First-principles data

O-vacancy defect near the interface of an amorphous Al2O3 film on amorphous InGa3Zn2O8, 0.4 Å into the amorphous Al2O3 from interface 2 | HISS (remark: one site in one model; one charge is only metastable; includes a wider rearrangement of the stack; a lower structure may be missing; the same calculation in HSE06 missed its lab check) | (+2/+1) charge transition level above the VBM of amorphous InGa3Zn2O8 5.54 eV